triclinic CdS2O7 (P1) was studied in DFT-r2SCAN, where its volume equals 15 Å³ per atom.

Within DFT-r2SCAN, CsRbInGa2 (I4/mmm) is found to have a net magnetic moment of 0.0 μB per atom.